Computed values

PBEsol predicts that the band of the O-H stretch of weakly hydrogen-bonded OH bonded to Si (one mode per cell) at the reacting site after the step O-H* + O-MoOCl3* → (O)2MoOCl2* + HCl (earlier: MoOCl4 binds at O-H and loses Cl as HCl) on OH-terminated amorphous SiO₂ (4.1 OH nm⁻²) (cell area 1.5 nm²) (remark: not checked against measurements; one small patch, and a learned potential made the glass; another conformer than in r2SCAN+rVV10; the product may have lower forms; rough, from few k-points) has an in-plane IR intensity per cell (x + y) of 470 km/mol.